Calculated properties

crystal & symmetry & system & theory & remark & result \\
\hline
orthorhombic Mn5FeC2 & Pmn21 & - & r2SCAN & doubtful: it includes the strain energy of another functional's geometry & E_mix (ref. Mn3C and Fe3C, both Pnma) 51.34 meV/atom \\
orthorhombic Pb3O4 (100) & Pbam & 10.2 Å thick film & LDA & doubtful: it includes the strain energy of another functional's geometry & γ_surf 0.37 J/m^2 \\
rhombohedral Ta3W2Mo3 & R-3m & neutral B interstitial defect, 32-site supercell & PBEsol & - & near-Fermi-level density of states (DOS, window half-width ≈ 0.4 eV) 0.528 states/eV per atom \\
monoclinic Hf2Zr2S7Se & Cm & - & HSE12 & - & calculated Eg^dir 1.857 eV \\
wurtzite ZnSe & P63mc & substitutional Te impurity at the Se site, 1-in-18 replacement & HSE06 & - & lattice parameter along the a axis 4.044 Å; lattice parameter c 6.634 Å; mean dopant–neighbour distance over the 4 closest atoms 2.609 Å; volume change per atom 1.318 % \\
Hf5Al11 & P4mm & neutral H interstitial, 32-atom cell & r2SCAN & - & maximum change in position of a host atom 0.090 Å \\
monoclinic SrCaHf2Sb4 & P2/m & - & SCAN+rVV10 & - & near-Fermi-level density of states (DOS, window half-width ≈ 0.4 eV) 0.217 states/eV per atom \\
orthorhombic La3Ag2NiGa2Sn & Amm2 & - & BEEF-vdW & - & ΔEf -0.49 eV per atom \\
Au3Sb2 & Ibam & P substituting for Sb, 12.5% P & HSE06 & - & near-Fermi-level density of states (DOS, window half-width ≈ 0.4 eV) 0.341 states/eV per atom \\
tetragonal ZrTaNb2 & P4/mmm & - & r2SCAN & - & near-Fermi-level density of states (DOS, window half-width ≈ 0.4 eV) 1.416 states/eV per atom \\
rhombohedral CdHg6Te7 & R3m & neutral native Hg interstitial, 42-site supercell & PBEsol & doubtful & total spin moment per cell 0.162 Bohr magnetons; highest spin magnetic moment among all atomic sites 0.032 Bohr magnetons \\
rhombohedral Ag6Cu & R-3 & neutral Cu-on-Ag antisite, 28-site supercell & r2SCAN & - & near-Fermi-level density of states (DOS, window half-width ≈ 0.4 eV) 0.264 states/eV per atom \\
monoclinic Sr2ZnAsBi & P21/m & neutral Ar interstitial defect, relative to the pure elements, supercell of 30 atoms & mBEEF & doubtful: it includes the strain energy of another functional's geometry & E_form 1.98 eV \\
monoclinic HfSTe & P2/m & - & rVV10 & - & average volume per atom 27.2 Å3/atom \\
Ba3HfZr2P6 & C2/m & - & r2SCAN & - & transverse sound velocity vt of the polycrystalline aggregate 2.985 km/s; Debye temperature (elastic) 337.7 K \\
CoSn & - & (10-10) film, ~10 Å thick, outermost Sn replaced by Pb & r2SCAN & - & calculated E_gap 0.00 eV \\
monoclinic InBNP (010) & Cm & 4.5 Å thick film & r2SCAN & - & EA 4.26 eV \\
orthorhombic NbWSe4 & Pmma & - & rVV10 & - & average volume per atom 22.1 Å3/atom \\
monoclinic V4Cr4Mo & Cm & - & PBEsol & - & near-Fermi-level density of states (DOS, window half-width ≈ 0.4 eV) 0.776 states/eV per atom; E_mix (ref. V4Mo5 and V4Cr5, both C2/m) 18.70 meV/atom \\
Ca2Ni & Pnma & (010) surface, 9.9 Å film & HSE06 & - & near-Fermi-level density of states (DOS, window half-width ≈ 0.2 eV) 0.540 states/eV per atom \\
ZnGeO3 & Pnma & Pt substituting for Zn, 1 in 8 & r2SCAN & - & substitutional energy 5.11 eV \\
tetragonal BaPt2As2 & I4/mmm & neutral Ba vacancy, relative to the pure elements, supercell of 30 atoms & PET-OMAD-S (machine-learned potential) & - & E_form 3.96 eV \\
monoclinic Ca2HfPbO6 (010) & P21/c & 5.8 Å thick film & HSE06 & - & ionization potential 6.46 eV \\
Pt4Ag2SeS5 & Cm & - & HSE06 & - & average volume per atom 19.4 Å3/atom \\